Relaxed structures from a DFT study of the reaction Si-O + HCl → Si-Cl + H-O of one molecule with one Si-O bond in amorphous SiOCN with 11% H (modelled as Si40O40N18C10H14)

They can include metastable forms, forms that only their symmetry keeps from distorting, and reference structures, such as a clean host or a free molecule. Many lattices were held, and may come from another functional. Learned potentials proposed many of the starting structures, and made any amorphous part.

A cell of the film with the gas or its products, at a minimum along the reaction's path (10 C, 1 Cl, 15 H, 18 N, 40 O and 40 Si atoms), relaxed in r2SCAN+rVV10:
124
Lattice="11.2097 -0.1051 0.1623 -0.1026 11.5566 -0.0833 0.1609 -0.0828 11.475" pbc="T T T"
H 6.261 1.789 0.193
Si 4.41 4.319 0.166
Si 5.135 7.024 0.2
C 6.146 0.708 0.374
O 11.198 1.114 0.525
O 10.262 9.012 0.462
Si 3.44 9.235 0.493
Si 0.526 9.793 0.46
Si 8.208 7.169 0.616
N 1.829 8.689 0.649
C 6.675 6.125 0.755
Si 7.91 0.29 0.965
Si 4.34 0.547 0.959
H 0.309 3.676 1.055
O 4.484 8.161 1.148
O 8.8 1.636 1.328
O 3.857 10.585 1.321
H 1.682 8.161 1.512
Si 10.388 1.638 1.802
N 0.035 3.205 1.914
N 4.832 4.213 1.91
O 0.48 10.377 2.008
O 8.836 7.166 2.079
O 4.059 1.653 2.181
O 7.757 10.892 2.215
Si 6.136 5.313 2.307
N 7.608 4.6 2.86
Si 4.478 2.982 3.117
Si 8.742 5.909 3.092
N 10.474 0.697 3.221
O 10.154 5.206 3.176
Si 11.172 4.002 3.489
O 5.786 6.439 3.467
Si 10.859 10.663 3.501
O 6.843 8.873 3.596
H 4.435 9.321 3.566
Si 7.884 10.126 3.635
O 5.931 2.757 3.856
H 0.766 7.932 3.919
N 9.526 9.583 3.893
O 8.379 2.03 3.96
Si 7.431 3.341 4.022
O 1.132 5.026 3.956
Cl 3.364 9.383 4.278
Si 6.681 7.459 4.394
Si 9.841 1.594 4.509
H 2.354 2.972 4.535
C 8.423 6.824 4.598
O 10.737 2.942 4.65
C 3.393 3.263 4.744
O 0.539 10.883 4.752
C 0.261 7.683 4.862
O 7.402 11.003 4.944
Si 9.669 8.184 4.956
H 3.789 2.398 5.31
Si 0.596 5.889 5.285
N 7.876 4.018 5.525
H 0.744 8.322 5.617
Si 8.695 5.516 5.807
O 5.9 7.755 5.777
N 9.777 0.598 5.893
O 4.106 5.932 6.024
Si 3.177 4.595 6.194
N 10.357 5.218 6.211
Si 8.186 0.166 6.325
O 1.736 5.4 6.333
Si 11.269 -0.139 6.399
O 9.151 8.629 6.452
O 7.386 1.549 6.667
Si 4.836 7.145 6.833
O 0.806 1.264 6.852
Si 7.763 3.11 6.973
O 7.937 6.088 7.089
O 0.033 10.406 7.341
O 4.112 8.392 7.579
O 8.236 10.78 7.553
H 3.246 11.286 7.599
O 3.328 3.809 7.656
Si 10.498 4.451 7.745
H 1.564 7.606 7.827
N 9.187 3.351 7.926
Si 8.61 9.213 7.858
O 0.554 3.621 7.997
N 6.558 3.848 7.952
O 5.493 6.319 8.046
Si 6.876 5.525 8.155
Si 0.604 2.023 8.295
O 7.171 8.693 8.462
N 3.141 10.831 8.498
C 1.624 8.278 8.69
O 10.547 5.683 8.84
Si 3.262 9.147 8.763
Si 0.279 9.534 8.756
O 4.763 2.078 9.021
Si 3.31 2.878 9.024
N 2.065 1.681 9.087
C 9.787 8.666 9.214
Si 6.154 2.849 9.286
N 10.413 1.507 9.481
O 7.505 1.898 9.452
Si 9.012 2.582 9.489
C 7.744 6.153 9.595
Si 9.533 6.695 9.59
H 1.481 7.657 9.588
Si 7.027 7.828 9.822
Si 2.487 0.178 9.854
C 0.761 10.721 10.226
O 5.502 7.68 10.253
O 3.707 9.34 10.354
Si 10.676 0.305 10.716
N 5.995 3.868 10.662
H 6.275 0.199 10.831
C 3.091 3.567 10.774
N 8.804 3.745 10.78
H 2.391 4.413 10.782
Si 7.412 4.847 10.886
Si 9.257 9.39 10.87
O 3.441 0.624 11.15
H 9.656 4.223 11.072
N 9.053 11.086 11.092
O 9.678 6.479 11.232
N 7.851 8.497 11.247
H 2.595 2.728 11.264
O 4.175 5.814 11.475

A cell of the film with the gas or its products, at a minimum along the reaction's path (10 C, 1 Cl, 15 H, 18 N, 40 O and 40 Si atoms), relaxed in r2SCAN+rVV10:
124
Lattice="11.2097 -0.1051 0.1623 -0.1026 11.5566 -0.0833 0.1609 -0.0828 11.475" pbc="T T T"
H 6.245 1.756 0.185
Si 4.419 4.302 0.162
Si 5.141 7.012 0.194
C 6.14 0.675 0.375
O 11.2 1.104 0.517
O 10.263 9.009 0.466
Si 3.439 9.215 0.496
Si 0.534 9.779 0.451
Si 8.216 7.156 0.612
N 1.825 8.661 0.626
C 6.683 6.112 0.751
Si 7.911 0.275 0.957
Si 4.331 0.523 0.966
H 0.303 3.671 1.048
O 4.484 8.143 1.141
O 8.798 1.626 1.317
O 3.811 10.57 1.332
H 1.66 8.08 1.45
Si 10.386 1.631 1.789
N 0.03 3.197 1.905
N 4.84 4.198 1.905
O 0.505 10.363 2.006
O 8.852 7.149 2.072
O 4.054 1.646 2.172
O 7.78 10.883 2.208
Si 6.141 5.299 2.301
N 7.614 4.586 2.854
Si 4.483 2.966 3.115
Si 8.744 5.897 3.089
N 10.481 0.686 3.208
O 10.156 5.194 3.188
Si 11.177 3.989 3.485
O 5.789 6.421 3.461
Si 10.86 10.653 3.483
O 6.874 8.853 3.575
Si 7.89 10.113 3.626
O 5.938 2.739 3.849
O 1.14 5.012 3.948
H 0.768 7.91 3.899
N 9.541 9.577 3.895
O 8.389 2.018 3.954
Si 7.436 3.327 4.016
Si 6.674 7.457 4.379
Si 9.849 1.58 4.499
H 2.363 2.963 4.534
O 10.75 2.924 4.646
C 8.422 6.814 4.594
C 3.403 3.253 4.742
O 0.575 10.89 4.734
H 2.505 10.894 4.69
C 0.272 7.668 4.851
Si 9.675 8.168 4.95
O 7.409 10.986 4.939
Cl 3.774 10.879 4.958
H 3.797 2.386 5.305
Si 0.602 5.872 5.278
N 7.883 4.004 5.519
H 0.76 8.31 5.602
Si 8.7 5.504 5.799
O 5.883 7.76 5.756
N 9.789 0.571 5.876
O 4.106 5.926 6.023
Si 3.185 4.583 6.19
N 10.363 5.205 6.203
Si 8.195 0.148 6.317
O 1.741 5.384 6.327
Si 11.278 -0.147 6.397
O 9.166 8.614 6.449
O 7.404 1.534 6.661
O 0.813 1.256 6.845
Si 4.844 7.136 6.83
Si 7.771 3.097 6.966
O 7.946 6.075 7.084
O 0.05 10.387 7.324
O 8.25 10.766 7.546
O 4.119 8.379 7.579
H 3.277 11.264 7.595
O 3.337 3.8 7.653
Si 10.505 4.44 7.739
H 1.579 7.594 7.826
N 9.196 3.338 7.919
N 6.567 3.833 7.948
Si 8.62 9.198 7.853
O 0.561 3.611 7.991
O 5.507 6.308 8.036
Si 6.887 5.51 8.151
Si 0.614 2.013 8.291
O 7.181 8.679 8.456
N 3.15 10.819 8.498
C 1.635 8.266 8.689
Si 0.291 9.521 8.75
O 10.555 5.672 8.832
Si 3.273 9.137 8.766
O 4.772 2.064 9.016
Si 3.32 2.865 9.019
N 2.073 1.67 9.082
C 9.797 8.656 9.209
Si 6.163 2.834 9.283
O 7.514 1.883 9.449
N 10.421 1.494 9.472
Si 9.02 2.57 9.483
C 7.754 6.139 9.59
Si 9.542 6.684 9.584
H 1.49 7.646 9.586
Si 2.497 0.167 9.849
Si 7.035 7.814 9.816
O 5.51 7.664 10.245
C 0.768 10.71 10.219
O 3.718 9.327 10.357
Si 10.681 0.292 10.708
N 6.005 3.853 10.659
H 6.265 0.159 10.835
C 3.1 3.553 10.769
N 8.814 3.733 10.773
H 2.402 4.4 10.775
Si 7.42 4.833 10.882
Si 9.262 9.38 10.864
O 3.445 0.614 11.147
H 9.667 4.216 11.059
N 9.056 11.076 11.081
O 9.689 6.469 11.225
N 7.86 8.484 11.24
H 2.603 2.714 11.258
O 4.185 5.798 11.467

A cell of the film with the gas or its products, at a minimum along the reaction's path (10 C, 1 Cl, 15 H, 18 N, 40 O and 40 Si atoms), relaxed in r2SCAN+rVV10:
124
Lattice="11.2097 -0.1051 0.1623 -0.1026 11.5566 -0.0833 0.1609 -0.0828 11.475" pbc="T T T"
O 3.96 5.97 0.022
H 6.22 1.769 0.134
Si 4.364 4.39 0.178
Si 5.09 7.091 0.198
C 6.127 0.689 0.342
O 11.181 1.121 0.5
O 10.242 9.043 0.464
Si 0.505 9.833 0.453
Si 8.147 7.228 0.602
N 1.813 8.726 0.617
Si 3.422 9.309 0.573
C 6.622 6.188 0.753
Si 7.901 0.319 0.94
Si 4.325 0.56 0.956
H 0.367 3.65 0.991
O 4.472 8.219 1.173
O 8.792 1.675 1.284
H 1.626 8.081 1.387
O 3.787 10.648 1.424
Si 10.38 1.667 1.771
N 0.071 3.209 1.859
N 4.788 4.279 1.936
O 0.492 10.435 1.995
O 4.096 1.688 2.13
O 8.792 7.222 2.053
O 7.799 10.943 2.198
Si 6.112 5.369 2.319
N 7.587 4.649 2.852
O 10.165 5.242 2.986
Si 8.754 5.942 3.043
Si 4.44 2.979 3.095
N 10.451 0.742 3.202
Si 11.159 4.05 3.4
O 5.792 6.48 3.545
O 6.929 8.896 3.505
Si 10.88 10.725 3.497
Si 7.93 10.168 3.611
O 8.326 2.059 3.931
O 5.877 2.847 3.888
O 1.112 5.067 3.88
N 9.573 9.623 3.893
Si 7.399 3.389 4.02
H 0.851 7.981 3.97
H 2.18 2.735 4.222
Si 6.774 7.539 4.373
Si 9.804 1.654 4.474
C 3.186 2.985 4.574
O 10.67 3.025 4.571
C 8.49 6.843 4.566
O 0.567 10.976 4.742
H 4.653 5.494 4.88
C 0.307 7.692 4.881
Si 9.723 8.208 4.942
O 7.428 11.031 4.925
H 3.537 2.045 5.045
Si 0.668 5.878 5.27
N 7.89 4.053 5.512
Cl 3.38 7.838 5.539
O 4.565 5.066 5.747
H 0.743 8.318 5.672
Si 8.722 5.546 5.792
O 6.172 7.988 5.809
N 9.781 0.672 5.872
Si 3.174 4.254 6.036
N 10.398 5.247 6.205
O 1.908 5.326 6.188
Si 8.194 0.221 6.306
Si 11.279 -0.062 6.392
O 9.193 8.646 6.439
O 7.37 1.594 6.661
O 0.79 1.342 6.877
Si 4.965 7.759 6.852
Si 7.709 3.172 6.969
O 7.911 6.119 7.048
O 0.031 10.465 7.325
O 8.264 10.819 7.521
O 3.267 3.631 7.565
Si 10.453 4.496 7.748
H 1.822 7.834 7.711
O 5.356 6.48 7.771
Si 8.652 9.256 7.834
H 3.669 0.009 7.937
N 9.134 3.411 7.925
N 6.478 3.927 7.931
O 4.574 8.94 7.873
O 0.514 3.691 8.013
Si 6.731 5.637 8.04
Si 0.549 2.093 8.317
O 7.209 8.747 8.448
C 1.8 8.419 8.637
N 3.067 11.032 8.553
Si 0.337 9.581 8.728
O 10.487 5.735 8.826
Si 3.378 9.402 8.872
Si 3.257 2.894 9.034
O 4.718 2.105 9.06
N 1.959 1.777 9.186
C 9.823 8.698 9.195
Si 6.092 2.927 9.277
O 7.441 1.975 9.432
N 10.348 1.563 9.479
Si 8.953 2.647 9.486
C 7.628 6.214 9.525
Si 9.453 6.742 9.547
H 1.665 7.702 9.46
Si 6.982 7.899 9.806
Si 2.399 0.286 9.929
O 5.451 7.728 10.234
C 0.731 10.759 10.222
O 3.766 9.53 10.464
Si 10.632 0.34 10.69
N 5.933 3.939 10.658
H 6.266 0.158 10.809
C 3.054 3.65 10.766
N 8.737 3.816 10.768
H 2.356 4.497 10.753
Si 7.349 4.922 10.849
Si 9.258 9.42 10.845
H 9.588 4.274 11.094
N 9.028 11.111 11.06
O 3.378 0.698 11.21
O 9.574 6.507 11.188
N 7.826 8.556 11.214
H 2.548 2.821 11.262

A cell of the film after the reaction (10 C, 1 Cl, 15 H, 18 N, 40 O and 40 Si atoms), relaxed in r2SCAN+rVV10:
124
Lattice="11.2097 -0.1051 0.1623 -0.1026 11.5566 -0.0833 0.1609 -0.0828 11.475" pbc="T T T"
H 6.225 1.775 0.12
Si 4.364 4.396 0.176
Si 5.09 7.093 0.183
C 6.136 0.696 0.333
O 11.186 1.124 0.498
O 10.237 9.051 0.477
Si 0.505 9.835 0.459
Si 8.144 7.236 0.603
N 1.813 8.728 0.617
Si 3.422 9.312 0.559
C 6.62 6.192 0.744
Si 7.907 0.333 0.938
Si 4.335 0.565 0.951
H 0.373 3.657 0.982
O 4.475 8.223 1.153
O 8.799 1.69 1.277
H 1.635 8.087 1.392
O 3.797 10.649 1.41
Si 10.385 1.676 1.767
N 0.075 3.218 1.85
N 4.787 4.291 1.928
O 0.502 10.446 1.997
O 4.108 1.698 2.117
O 8.786 7.231 2.055
O 7.815 10.964 2.198
Si 6.098 5.395 2.327
N 7.574 4.664 2.853
O 10.151 5.241 2.983
Si 8.745 5.951 3.044
Si 4.437 2.994 3.09
N 10.456 0.754 3.2
Si 11.16 4.061 3.389
O 5.82 6.543 3.497
O 6.949 8.924 3.499
Si 10.892 10.74 3.499
Si 7.947 10.189 3.61
O 8.334 2.081 3.93
O 5.874 2.846 3.886
O 1.114 5.085 3.854
N 9.589 9.638 3.897
Si 7.392 3.403 4.013
H 0.864 7.986 3.964
H 2.152 2.713 4.147
Si 6.781 7.561 4.358
Si 9.81 1.669 4.471
C 3.146 2.961 4.532
O 10.683 3.036 4.565
C 8.499 6.859 4.566
O 0.578 10.997 4.746
C 0.323 7.699 4.878
Si 9.736 8.219 4.941
O 7.44 11.053 4.922
H 3.49 2.009 4.987
Si 0.687 5.879 5.255
N 7.892 4.071 5.509
Cl 3.417 7.741 5.5
H 0.766 8.325 5.665
O 4.61 4.86 5.812
Si 8.745 5.558 5.782
O 6.201 8.025 5.8
N 9.789 0.692 5.874
Si 3.143 4.18 6.028
N 10.419 5.249 6.2
O 1.931 5.306 6.159
Si 8.203 0.234 6.306
Si 11.284 -0.046 6.395
O 9.211 8.659 6.441
H 5.229 4.523 6.489
O 7.38 1.609 6.66
Si 4.981 7.756 6.815
O 0.796 1.357 6.883
Si 7.729 3.183 6.962
O 7.968 6.132 7.061
O 0.036 10.483 7.332
O 8.27 10.83 7.519
O 3.177 3.545 7.563
O 5.397 6.474 7.725
H 1.816 7.859 7.67
Si 10.461 4.514 7.752
O 4.565 8.922 7.844
Si 8.66 9.266 7.832
H 3.529 0.002 7.851
N 9.13 3.441 7.935
N 6.459 3.957 7.887
O 0.504 3.697 8.037
Si 6.783 5.671 8.049
Si 0.544 2.096 8.328
O 7.216 8.755 8.446
C 1.798 8.421 8.611
N 3.079 11.032 8.557
Si 0.34 9.585 8.729
O 10.498 5.756 8.826
Si 3.38 9.398 8.85
O 4.716 2.117 9.047
Si 3.233 2.867 9.05
N 1.937 1.756 9.215
C 9.826 8.708 9.2
Si 6.079 2.95 9.258
O 7.433 2.009 9.407
H 1.669 7.683 9.417
N 10.338 1.568 9.48
Si 8.952 2.66 9.489
C 7.646 6.228 9.536
Si 9.469 6.759 9.556
Si 6.988 7.914 9.808
Si 2.399 0.269 9.939
O 5.454 7.728 10.215
C 0.73 10.753 10.229
O 3.753 9.528 10.446
N 5.929 3.958 10.637
Si 10.634 0.344 10.691
H 6.276 0.159 10.803
C 3.052 3.64 10.774
N 8.733 3.821 10.775
H 2.352 4.485 10.759
Si 7.348 4.931 10.855
Si 9.26 9.429 10.851
H 9.582 4.265 11.123
N 9.03 11.12 11.059
O 3.387 0.694 11.205
O 9.581 6.52 11.196
N 7.825 8.567 11.216
H 2.552 2.816 11.284
O 4.118 5.891 11.479

A cell of the film after the reaction (10 C, 1 Cl, 15 H, 18 N, 40 O and 40 Si atoms), relaxed in r2SCAN+rVV10:
124
Lattice="11.2097 -0.1051 0.1623 -0.1026 11.5566 -0.0833 0.1609 -0.0828 11.475" pbc="T T T"
O 4.053 5.971 0.018
C 6.007 0.512 0.214
Si 4.451 4.393 0.159
Si 5.165 7.106 0.215
O 10.255 9.098 0.441
Si 0.518 9.878 0.435
O 10.976 1.22 0.548
Si 3.404 9.276 0.513
Si 8.265 7.235 0.61
N 1.787 8.725 0.587
Si 7.744 0.17 0.831
C 6.725 6.204 0.755
Si 4.283 0.551 0.964
O 4.478 8.229 1.155
O 8.438 1.58 1.252
H 1.582 8.096 1.365
O 3.711 10.63 1.374
Si 10 1.704 1.73
H 9.275 3.794 1.881
N 4.913 4.274 1.893
N 10.191 3.358 1.963
O 0.493 10.468 1.975
Cl 1.704 3.207 2.121
O 8.946 7.214 2.053
O 7.698 10.819 2.109
O 4.198 1.674 2.192
Si 6.217 5.373 2.297
N 7.725 4.692 2.847
N 10.372 0.774 3.135
Si 4.534 3.05 3.09
Si 8.864 6.005 3.118
Si 11.202 3.97 3.205
O 10.329 5.396 3.363
Si 10.836 10.775 3.44
O 5.821 6.456 3.484
O 6.854 8.922 3.594
Si 7.877 10.181 3.583
O 5.988 2.869 3.84
O 1.197 5.172 3.877
H 0.766 8.015 3.906
N 9.531 9.665 3.855
O 8.431 2.151 3.999
Si 7.482 3.446 4.024
H 2.076 4.759 3.998
Si 6.687 7.523 4.388
Si 9.923 1.724 4.468
O 10.917 3.017 4.556
C 8.44 6.919 4.591
O 0.538 11.014 4.683
H 2.55 2.832 4.752
C 3.507 3.377 4.807
C 0.261 7.779 4.853
Si 9.669 8.29 4.937
O 7.436 11.112 4.87
Si 0.524 5.985 5.272
H 4.132 2.705 5.424
N 7.864 4.132 5.528
H 0.754 8.405 5.612
Si 8.684 5.618 5.806
O 5.889 7.835 5.762
N 9.817 0.728 5.866
O 4.05 6.082 6.072
Si 3.183 4.712 6.243
N 10.338 5.288 6.207
Si 8.218 0.27 6.259
O 1.702 5.441 6.254
Si 11.292 -0.043 6.358
O 9.154 8.718 6.432
O 7.395 1.636 6.627
O 0.856 1.33 6.84
Si 4.851 7.264 6.86
Si 7.756 3.194 6.954
O 7.916 6.203 7.075
O 0.052 10.482 7.29
O 8.244 10.867 7.485
O 4.147 8.528 7.594
H 3.275 11.408 7.646
O 3.316 3.929 7.683
Si 10.492 4.519 7.736
H 1.597 7.728 7.807
Si 8.611 9.307 7.833
N 9.173 3.44 7.913
N 6.544 3.932 7.928
O 0.55 3.687 7.956
Si 6.878 5.604 8.147
O 5.497 6.411 8.056
Si 0.607 2.094 8.275
O 7.182 8.786 8.465
N 3.146 10.94 8.536
C 1.645 8.386 8.681
Si 0.285 9.632 8.725
O 10.569 5.758 8.813
Si 3.28 9.258 8.789
O 4.763 2.161 9.001
Si 3.315 2.969 9.034
N 2.058 1.784 9.093
C 9.804 8.732 9.17
Si 6.156 2.932 9.268
N 10.4 1.569 9.432
O 7.5 1.973 9.421
Si 9.01 2.652 9.466
C 7.763 6.221 9.576
Si 9.552 6.766 9.559
H 1.486 7.754 9.568
Si 7.045 7.895 9.814
Si 2.451 0.282 9.87
C 0.733 10.829 10.217
O 5.524 7.757 10.264
O 3.724 9.423 10.379
N 6.026 3.946 10.647
H 6.031 -0.129 10.748
Si 10.617 0.383 10.692
C 3.138 3.653 10.759
N 8.823 3.807 10.763
H 2.414 4.474 10.813
Si 9.27 9.438 10.817
Si 7.447 4.919 10.872
N 8.993 11.114 10.985
H 9.695 4.202 11.119
O 3.356 0.708 11.197
H 2.659 2.803 11.235
O 9.714 6.554 11.196
N 7.879 8.548 11.232
H 6.327 1.466 11.357

A cell of the film after the gas was taken out (10 C, 14 H, 18 N, 40 O and 40 Si atoms), relaxed in r2SCAN+rVV10:
122
Lattice="11.2097 -0.1051 0.1623 -0.1026 11.5566 -0.0833 0.1609 -0.0828 11.475" pbc="T T T"
O 4.001 5.935 0.024
H 6.222 1.811 0.223
Si 4.394 4.357 0.195
Si 5.118 7.066 0.226
C 6.116 0.729 0.409
O 11.175 1.157 0.549
O 10.238 9.056 0.495
Si 3.413 9.268 0.529
Si 0.507 9.83 0.486
Si 8.195 7.207 0.644
N 1.8 8.711 0.656
C 6.66 6.165 0.782
Si 7.888 0.325 0.991
Si 4.308 0.574 1.001
H 0.268 3.727 1.078
O 4.459 8.196 1.172
O 8.775 1.675 1.351
O 3.788 10.622 1.368
H 1.636 8.136 1.485
Si 10.363 1.679 1.825
N 0.003 3.25 1.937
N 4.817 4.251 1.937
O 0.476 10.412 2.036
O 8.831 7.199 2.104
O 4.036 1.693 2.215
O 7.753 10.933 2.24
Si 6.121 5.352 2.333
N 7.593 4.639 2.885
Si 4.464 3.022 3.147
Si 8.723 5.949 3.122
N 10.461 0.735 3.243
O 10.136 5.248 3.224
Si 11.155 4.04 3.518
O 5.766 6.474 3.493
Si 10.849 10.703 3.526
O 6.849 8.908 3.611
Si 7.873 10.164 3.658
O 5.918 2.792 3.881
H 0.733 7.951 3.92
N 9.518 9.625 3.922
O 8.371 2.072 3.986
Si 7.417 3.379 4.047
O 1.12 5.062 3.981
Si 6.653 7.509 4.411
Si 9.831 1.631 4.535
H 2.345 3.007 4.571
C 8.398 6.867 4.626
O 10.73 2.976 4.679
C 3.383 3.304 4.777
O 0.539 10.926 4.773
C 0.247 7.717 4.878
Si 9.652 8.222 4.98
O 7.393 11.04 4.97
H 3.786 2.445 5.346
Si 0.575 5.924 5.31
N 7.857 4.057 5.551
H 0.741 8.367 5.616
Si 8.674 5.557 5.831
O 5.854 7.812 5.785
N 9.769 0.632 5.917
O 4.08 5.978 6.059
Si 3.157 4.636 6.227
N 10.336 5.256 6.236
Si 8.177 0.203 6.349
Si 11.262 -0.103 6.422
O 1.714 5.436 6.361
O 9.143 8.665 6.481
O 7.376 1.585 6.692
O 0.797 1.299 6.88
Si 4.819 7.189 6.863
Si 7.745 3.148 6.998
O 7.916 6.128 7.114
O 0.025 10.441 7.364
O 4.091 8.441 7.601
O 8.226 10.818 7.578
H 3.221 11.333 7.636
O 3.308 3.853 7.689
Si 10.478 4.489 7.77
H 1.552 7.641 7.866
Si 8.598 9.25 7.884
N 9.167 3.391 7.953
O 0.534 3.658 8.02
N 6.538 3.886 7.979
O 5.481 6.365 8.071
Si 6.86 5.563 8.183
Si 0.586 2.06 8.322
O 7.158 8.731 8.488
N 3.126 10.874 8.535
C 1.611 8.318 8.725
Si 3.248 9.19 8.8
Si 0.265 9.573 8.783
O 10.531 5.721 8.864
N 2.045 1.722 9.119
O 4.743 2.119 9.051
Si 3.29 2.92 9.057
C 9.773 8.705 9.241
Si 6.136 2.888 9.315
N 10.393 1.544 9.504
O 7.485 1.935 9.48
Si 8.993 2.62 9.515
C 7.729 6.19 9.621
Si 9.518 6.734 9.616
H 1.467 7.704 9.627
Si 7.012 7.866 9.848
Si 2.467 0.22 9.889
O 5.487 7.72 10.278
C 0.742 10.761 10.255
O 3.692 9.385 10.389
Si 10.655 0.344 10.741
N 5.979 3.906 10.691
C 3.072 3.607 10.806
N 8.787 3.783 10.806
H 2.374 4.455 10.816
H 6.24 0.217 10.867
Si 7.396 4.885 10.914
Si 9.239 9.43 10.896
H 9.64 4.264 11.094
N 9.031 11.126 11.114
O 3.42 0.667 11.184
H 2.577 2.769 11.296
O 9.665 6.518 11.257
N 7.836 8.534 11.272

A cell of the film after the reaction (10 C, 1 Cl, 15 H, 18 N, 40 O and 40 Si atoms), relaxed in r2SCAN+rVV10:
124
Lattice="11.6475 0.0188 0.1176 0.0186 11.5256 -0.0268 0.1177 -0.0266 11.4698" pbc="T T T"
O 2.319 11.405 0.013
O 0.166 4.174 0.286
N 4.009 5.704 0.311
Si 7.496 5.028 0.399
Si 5.162 6.95 0.589
C 9.339 5.187 0.725
O 11.466 7.138 0.722
Si 7.939 7.808 0.791
O 7.338 9.309 0.788
O 0.023 0.836 0.86
Si 10.367 3.643 0.93
N 6.793 6.501 1.032
H 3.699 8.788 1.032
Si 8.034 10.791 0.951
H 7.64 2.799 1.131
N 7.014 3.59 1.274
Si 11.184 10.85 1.265
O 1.807 5.671 1.509
Si 3.209 4.849 1.712
C 4.382 8.224 1.679
O 4.461 3.798 1.839
N 9.58 10.506 1.796
Si 0.639 6.66 1.968
H 5.127 8.952 2.018
O 7.167 0.1 2.08
N 8.973 7.695 2.143
O 0.626 10.348 2.215
Cl 2.052 3.103 2.42
Si 9.379 6.044 2.386
Si 5.828 3.375 2.502
H 11.097 2.199 2.824
C 10.484 3.103 2.769
N 1.623 7.862 2.834
Si 9.457 9.157 2.892
H 9.469 2.823 3.099
O 3.636 5.903 3.111
Si 3.335 7.655 3.06
O 5.802 1.903 3.191
C 10.969 6.064 3.25
O 8.318 5.226 3.316
Si 0.782 9.262 3.382
Si 6.418 0.406 3.492
H 4.432 5.563 3.597
O 5.89 4.51 3.747
O 5.343 10.7 3.691
N 10.823 8.844 3.886
O 8.219 9.383 3.932
Si 11.074 4.402 4.052
Si 7.069 5.47 4.295
O 6.673 7.056 4.282
H 1.719 3.986 4.459
Si 10.646 7.298 4.632
N 3.87 8.298 4.552
O 1.557 10.002 4.574
H 8.499 0.293 4.79
N 0.869 4.341 4.889
Si 7.694 8.199 4.934
Si 4.915 9.69 4.917
C 7.461 0.543 5.049
O 10.03 4.566 5.34
H 7.463 1.595 5.371
N 9.089 7.188 5.436
O 0.159 6.985 5.597
O 7.49 5.067 5.822
O 2.603 6.14 5.857
Si 1.053 5.66 5.957
C 6.534 9.254 5.95
Si 2.197 10.183 6.026
N 3.887 10.553 6.006
Si 3.32 7.569 6.072
Si 9.027 5.535 6.168
Si 7.033 11.043 6.523
O 4.717 7.237 6.79
O 1.325 11.363 6.763
N 2.291 8.671 6.927
O 5.724 0.215 7.345
H 3.559 1.962 7.316
Si 5.924 8.19 7.317
O 0.617 5.338 7.475
Si 4.502 10.719 7.626
O 8.14 11.056 7.7
H 2.225 3.02 7.823
N 9.488 5.296 7.796
C 2.79 2.115 8.085
O 6.857 7.089 8.124
Si 1.748 0.571 8.217
N 5.269 9.333 8.383
H 8.831 5.698 8.468
Si 11.013 5.054 8.571
Si 2.256 9.117 8.592
C 3.035 10.843 8.751
O 9.447 1.45 8.919
O 4.682 5.778 9.024
O 0.698 9.253 8.982
Si 8.81 11.468 9.112
O 9.936 10.307 9.239
N 11.496 3.535 9.299
Si 6.179 6.336 9.424
C 0.382 0.617 9.546
O 3.139 8.21 9.634
H 7.113 4.228 9.659
Si 10.708 2.057 9.75
Si 3.488 2.318 9.81
O 11.001 6.116 9.816
Si 11.433 10.405 9.803
Si 4.697 8.758 9.877
O 2.191 4.963 9.955
O 4.414 3.578 10.097
Si 3.815 5.086 10.217
N 7.14 5.112 10.172
O 4.417 1.08 10.333
Si 1.104 3.831 10.401
Si 3.662 11.191 10.44
N 5.715 7.588 10.515
H 6.849 11.169 10.577
C 7.844 0.051 10.763
N 2.048 2.447 10.797
H 7.68 1.124 10.934
O 4.657 10.022 10.919
O 9.103 7.569 10.993
Si 1.27 0.962 11.151
Si 10.361 6.51 11.245
O 10.074 2.437 11.274
O 11.454 9.993 11.364
